Simulation summary

We ran transition-state theory on optB88-vdW//r²SCAN+rVV10 on the reaction O-H* + Hf(NMe2)4 → O-Hf(NMe2)3* + HNMe2 (Hf(NMe2)4 = tetrakis(dimethylamido)hafnium) at a full inhibitor layer of butylamine (bound by BuNH2 + OH* → C4H10N* + H2O; 4.2 per nm²), less one molecule per cell, on amorphous HfO2 surface bearing 6.7 OH groups per nm² (supercell area 1.19 nm², p_gas = 10 Pa) (remark: not checked against measurements; from a constrained structure, not a true saddle; one patch of a glass that a learned potential made; the top may be a constrained point on the way into the layer; with estimated vibrations) and found that its Arrhenius activation energy referenced to the adsorbed state at 250 °C is 0.65 eV, its log10 of the rate constant from the adsorbed state in s⁻¹ at 250 °C is 1.3 and its log10 of the reactive sticking coefficient at 250 °C is -8.0.
We ran ωB97X-D3(BJ) on the transition state of the gas-phase protolysis Si(CH3)3(N(CH3)2) + N2H4 → Si(CH3)3(NHNH2) + HN(CH3)2 (singlet path) and found that its Si···N separation in the bond undergoing cleavage is 1.91 Å, its MBO(Si–N) for the breaking bond is 0.74, its H···N separation in the bond undergoing cleavage is 1.39 Å, its MBO(H–N) for the breaking bond is 0.38, its incipient Si–N bond distance is 2.16 Å and its Mayer bond order of the incipient Si···N bond is 0.57.
We ran r²SCAN on AlN (wurtzite), Y content 16.7% of cation sites ((0001) growth plane, +2% biaxial strain, disorder represented by a single quasi-random Al40Y8N48 supercell) (remark: the same calculation in r2SCAN+rVV10 missed its lab check) and found that its kt² is 13.9 %.
We ran r²SCAN ΔSCF on r²SCAN+rVV10 geometries on an O atom (in a molecule with no bond to the surface; bonded to C; accepting 2 H bonds from O) of intact adsorbed HCOOH on amorphous SiO2 bearing 4.1 OH groups per square nanometer (at a coverage of 0.69/nm²) (remark: not checked against measurements; one small patch, and a learned potential made the glass; the surface is metastable, as it has a lower form) and found that its O 1s BE shift (reference: O attached to C in HCOOH vapor) is -0.07 eV, its initial-state contribution to the oxygen 1s chemical shift from oxygen bonded to carbon in HCOOH vapour is 1.03 eV and its final-state effect on the O 1s core-electron binding energy shift from O bonded to C in gaseous HCOOH is -1.10 eV.
We ran transition-state theory on optB88-vdW//r²SCAN+rVV10 on the reaction HfCpCl3 → HfCl3* + C5H5* (HfCpCl3 = trichloro(cyclopentadienyl)hafnium) at a full inhibitor layer of butanethiol (bound by BuSH → C4H9S* + ½ H2; 6.1 per nm²) on clean Cu(111) surface (supercell area 1.48 nm², p_gas = 10 Pa) (remark: not checked against measurements; a surface atom is drawn up, over an unknown barrier; from a constrained structure, not a true saddle; its electronic state is in doubt; with estimated vibrations) and found that its log10 of the rate constant from the adsorbed state in s⁻¹ at 250 °C is -26.8.
When Ga at the Σ5 (310)[001] symmetric tilt grain boundary in fcc Ag (one solute atom per 1.07 nm²) is calculated with r²SCAN (remark: this method missed its lab check), the impurity segregation energy from substitutional solution in bulk silver, energetically most favourable site (negative if bound) is -0.27 eV.
We ran r²SCAN+rVV10 on initially bare bixbyite In2O3(111), after adsorbing 5.1 HF per nm² (1.78 nm² cell) (remark: a rebuilt layer, which a real surface needn't reach) and found that its ⟨q_Bader⟩, added F, CN_In = 1 is -0.78 e and its ⟨d(F–In)⟩ for added F bonded to 1 In is 2.052 Å.
We ran optB88-vdW on rev-vdW-DF2 geometries on an ordered monolayer of the thiol C11H24S (R-SH → RS* + H*, R = undecyl, H* on a surface anion) on adsorbate-free α-Al2O3(0001) (packing density 3.41 molecules/nm², 2 per supercell) (remark: not checked against measurements) and found that its ΔE_rxn per molecule (vs uncoated surface + gas, negative if favourable) is -2.66 eV.
When an ordered monolayer of the amine C12H27N (R-NH2 → RNH2*, R = dodecyl) on bare Co(0001) surface (packing density 5.44 molecules/nm², 2 per supercell) is calculated with r²SCAN+rVV10 on rev-vdW-DF2 geometries (remark: not checked against measurements), the ΔE_rxn per molecule (vs uncoated surface + gas, negative if favourable) is -1.68 eV and the bare-substrate work function is 5.12 eV.
We ran ωB97M-V/SMD//B3LYP-D4 on the aqueous W–O cleavage reaction between NH2OH (reacting at its O site) and WO2(OH)-OWO2OH (a molecular model of WO3) (explicit solvation by 3 further H2O, 1 mol dm⁻³ etchant, mechanism in which the metal first coordinates the new ligand) (remark: this method missed its lab check; no saddle was found, so a constrained structure stands in for it; in ωB97M-V/SMD it lies below a neighboring minimum, so is no barrier from that side; includes the metal's uptake of water; the metal may hold too few waters; forms with a further bridge, which can be much lower, were left out) and found that its TS3 free energy vs. free reactants (W-O bond rupture, 25 °C) is 6.4 kJ/mol.
We ran HSE on a phosphorus dopant on a gallium site in GaAl7N8 (Cm) (chemically ordered alloy) (remark: the host's gap may be too narrow) and found that its transition level (2+/0) above Ev is 3.97 eV and its transition level (2+/0) below Ec is 1.26 eV.
When a wurtzite-type Al0.67Sc0.33N(0001) capacitor with N-terminated ZrN(111) electrodes at zero bias (8 cation layers thick, ordered alloy with minority cations in zigzag chains, rock-salt ZrN strained to match the film, abrupt interfaces, single domain) is calculated with r²SCAN+rVV10 (remark: not checked against measurements), the average out-of-plane polar cation–anion displacement in the bulk is 0.50 Å.
We ran r²SCAN+rVV10 on a single W adatom on one pseudomorphic layer of Rh grown on Ru(0001) (remark: not checked against measurements; the added element's arrangement is assumed) and found that its adatom migration barrier for hopping in the most favourable direction is 0.580 eV.
When the etch step (*N)SiF3 + FNO(g) → *N(NO) + SiF4(g) (FNO breaking the last Si-N back bond; once the site has reacted with 2 HF) on a-Si3N4 with coverages of 4.3 nm⁻² for F and 4.3 nm⁻² for NH (Si site with initial Si-F bond lengths of 1.57, 1.58 and 1.58 Å and Si-N of 1.67 Å, cleavage of the 1.67 Å bond, 1.16 nm² surface cell) is calculated with HSE06-D3(BJ)//r²SCAN+rVV10 (remark: r2SCAN+rVV10 missed its lab check on barriers; a lower path may exist; its edge-sharing tetrahedra may be unusually reactive; one patch of a glass that a learned potential made; one site of one small amorphous model; the surface is metastable, as it has a lower form), the Ea (from the adsorbed state) is 0.55 eV, the transition-state energy relative to the separated reactants is 0.26 eV, the reverse activation energy relative to the adsorbed products is 1.52 eV and the overall Ea (max. rise from any state to a later one, incl. desorption) is 0.58 eV.
We ran r²SCAN with semicore states on an O atom (bonded to 1 Ga and 3 Zn at 1.87 to 2.19 Å) in a-InGaZnO4 (quenched structure 8, no defects) (remark: such values missed their lab check; a learned potential made the glass) and found that its C_Q(¹⁷O) is 3.44 MHz.
When interstitial H near the interface of amorphous HfO2 on amorphous InGaZnO4 (1.0 Å into the amorphous InGaZnO4 from interface 1, bonded to 1 O at charge +1, bonded to 1 In + 1 Zn at charge -1) is calculated with TASK (remark: one site in one model; one charge is only metastable; the glass itself may hold the carrier; the same calculation in HSE06 missed its lab check), the Et − Ev (+1/-1), a-InGaZnO4 is 2.67 eV.
We ran B2GP-PLYP-D3(BJ)//ωB97X-D3(BJ) on gaseous Ir(C4H6)⁻ (singlet, anion of: (butadiene)iridium) and found that its electronic energy of the triplet state with respect to the singlet state is 0.40 eV.
We ran RPBE//rev-vdW-DF2 on the reaction Mo((CH3)3CN)2(N(CH3)2)* → Mo((CH3)3CN)2* + N(CH3)2* on Mo(111) and found that its activation energy from the adsorbed reactant is 0.05 eV.
We ran RPBE on r²SCAN+rVV10 geometries on Fe single atom on freestanding graphene with a V6 hole (one C6 ring removed) edged by 6 substitutional N atoms (remark: the same calculation in r2SCAN+rVV10 missed its lab check) and found that its E_sheet + E_free atom − E_sheet+atom at the most stable site is 3.75 eV and its ΔE at the most stable site, relative to an adatom on the defect-free sheet is -3.77 eV.
When Cu3Sn (P63/mmc) (orientation-averaged, single crystal, diffuse surface scattering (p = 0)) is calculated with PBEsol + a Boltzmann size-effect model (remark: not checked against measurements; its bulk resistivity comes from a calculation that missed its lab check), the thin-film resistivity at 295 K and 5 nm thickness is 15.9 micro-ohm cm, the thin-film resistivity at 295 K and 10 nm thickness is 11.6 micro-ohm cm, the thin-film resistivity at 295 K and 20 nm thickness is 9.24 micro-ohm cm and the thin-film resistivity at 295 K and 50 nm thickness is 7.78 micro-ohm cm.
We ran dielectric-dependent range-separated hybrid r²SCAN on Ge on B's site beside a vacancy of N in free-standing monolayer h-BN (remark: the conduction band edge is a weakly bound state; such values missed their lab check) and found that its donor level (+/0) below Ec is 5.58 eV and its acceptor level (0/-) below Ec is 1.63 eV.
When the gas-phase reaction CdEt → Cd + Et is calculated with a collision-limit estimate on ωB97M(2)//PBE0-D3(BJ) (remark: not checked against measurements), the log10 of the upper limit to the high-pressure-limit rate constant (s⁻¹) at 200 °C is 12.8.
We ran scalar-relativistic r²SCAN on the neon–lead neutral-atom pair in isolation (μ < 0 if Pb is δ−, lowest-energy electronic solution found) and found that its μ(R = 0.6 Å) is -1.26 D, its μ(R = 0.7 Å) is -0.25 D, its μ(R = 0.8 Å) is -0.30 D, its μ(R = 0.9 Å) is -3.63 D, its μ(R = 1 Å) is -5.82 D and its μ(R = 1.1 Å) is -4.80 D.
We ran ωB97M-V//ωB97X-D3(BJ) on the gas-phase dissociative electron attachment e⁻ + InMe2(SiCl3) → InMe2 + SiCl3⁻ (remark: not checked against measurements) and found that its thermodynamic energy threshold E_thr at 0 K is -0.16 eV.
When the reaction [C2H3O2]* + Hf(NO3)4 → NO3* + [C2H3O2]Hf(NO3)3* at a full inhibitor layer of acetic acid (bound by AcOH → C2H3O2* + ½ H2; 7.4 per nm²) on clean W(110) surface (supercell area 1.48 nm², p_gas = 10 Pa) is calculated with transition-state theory on optB88-vdW//r²SCAN+rVV10 (remark: not checked against measurements; from a constrained structure, not a true saddle; the adsorbed precursor is ionized, so this holds only at about one per cell; with estimated vibrations), the log10 of the rate constant from the adsorbed state in s⁻¹ at 250 °C is -31.4.
When a tantalum dopant on a hafnium site in HfZrO4 (P-1) (chemically ordered alloy) is calculated with r²SCAN (remark: the spin is unsure), the no. of unpaired electrons for defect charge +1 is 0.0, the no. of unpaired electrons for defect charge 0 is 1, the no. of unpaired electrons for defect charge -1 is 2, the local magnetic moment on the Ta atom in charge state 0, within its PAW sphere is 0.59 Bohr magnetons and the local magnetic moment on the Ta atom in charge state -1, within its PAW sphere is 1.02 Bohr magnetons.
We ran ωB97M-V//r²SCAN+rVV10 on the reaction Ga* + 3 CH3COOH(g) → Ga vacancy holding 3 H + Ga(CH3COO)3(g) at a top Ga atom (originally bonded to 3 O) on bare β-Ga2O3(010) (1.37 nm² cell) (remark: r2SCAN+rVV10 missed its lab check on which materials etch; the surface is metastable, as it has a lower form) and found that its energy of the overall reaction per atom removed is -3.51 eV.
When one Ne atom on free-standing monolayer 1H-MoS2 with O in place of one S of the upper face is calculated with transition-state theory on RPBE-D3(0) on r²SCAN+rVV10 geometries (remark: not checked against measurements; bonds of the sheet break open; new bonds form within the sheet; assumes that the spin changes freely; rough, by a factor of ten or more; no tunnelling), the log10 of the number of permeation-barrier crossings per pore per second from feed gas at 1 bar and 25 °C is -141.6 and the log10 of the number of permeation-barrier crossings per pore per second from feed gas at 1 bar and 400 °C is -59.2.
When gaseous Al(SH)2 (name: bis(sulfanyl)aluminium) is calculated with ωB97M-V without VV10//ωB97X-D3(BJ) (remark: not checked against measurements), the mean static electronic polarizability ⟨α⟩ is 12.0 Å3.
We ran scalar-relativistic r²SCAN on the nitrogen–arsenic neutral-atom pair in isolation (lowest-energy electronic solution found) and found that its HOMO energy at 0.9 Å is -4.04 eV, its HOMO energy at 1 Å is -5.29 eV, its HOMO energy at 1.1 Å is -6.19 eV, its HOMO energy at 1.2 Å is -6.77 eV, its HOMO energy at 1.3 Å is -7.15 eV and its HOMO energy at 1.4 Å is -7.42 eV.
When the reaction O-H* + Mo(PhEt)2 → O-Mo(PhEt)(PhEt·H)* (Mo(PhEt)2 = bis(ethylbenzene)molybdenum) on amorphous TiO2 with 4.1 OH per nm² (1.46 nm² cell, gas at 10 Pa) is calculated with transition-state theory on r²SCAN+rVV10 (remark: this method missed its lab check on sticking probabilities; a lower path may exist; a spin crossing wasn't calculated; a structure isn't fully relaxed; its electronic state is in doubt; one patch of a glass that a learned potential made; the path was followed in a higher electronic state), the log10 of the back-reaction rate constant in s⁻¹ at 250 °C is 3.3.
When Au adatom on free-standing monolayer SnO is calculated with rev-vdW-DF2 (remark: such values missed their lab check), the acceptor level (0/-) above Ev is 1.40 eV, the acceptor level (0/-) below Ec is 1.65 eV and the vacuum-referenced (0/-1) charge transition level is -4.19 eV.